Calculated properties

Compound  Symmetry  Functional  Remark  Direction-averaged hole mass mh (harmonic mean) [mₑ]
Ba3CaW2O6F8  P1  DFT (PBEsol)  doubtful  4.618
KIBr2  R-3m, No. 166  DFT (PBEsol)  doubtful  1.836
CaMo2O6  C2/m, No. 12  DFT (PBEsol)  doubtful: the gap is so narrow that the bands may be inverted  2.255
Rb2CdSnCl6  R-3  rVV10  -  0.852